When Cl$_{2}$/Ni(111), clean surface (coverage 1.20 per nm², reacted: split into 2 × Cl (on Ni), 1 Cl-Cl bond opened) is calculated with r²SCAN+rVV10, the dispersion component of the adsorption energy from the nonlocal correlation functional is -0.34 eV.